Calculated properties

compound	symmetry	system	method	electronic density of states near the Fermi level (within about 0.2 eV) [states/eV per atom]	average Fermi velocity [10⁵ m/s]
Ni₂AlSb	P4mm	+3% biaxial strain in the (100) plane	MS2	0.362	5.103